Computed values

KMnVF6 (#149), biaxially strained by -1% in the (0001) plane; LDA+U; total magnetic moment per atom 0.8 Bohr magnetons per atom
Mn5W4 (#164); DFT-r2SCAN; total magnetic moment per atom 0.8 Bohr magnetons per atom
FeCo7 (#225), biaxially strained by +2% in the (001) plane; LAK; total magnetic moment per atom 2.0 Bohr magnetons per atom
Fe4Ir3Ni (#139); DFT-r2SCAN (remark: not the ground state); total magnetic moment per atom 1.6 Bohr magnetons per atom